Simulation summary

crystal & symmetry & system & theory & calculated smallest direct gap [eV] \\
\hline
MgS (magnesium sulfide) & P6$_3$mc & input structure in space group P63mc & HSE06 hybrid DFT & 4.534 \\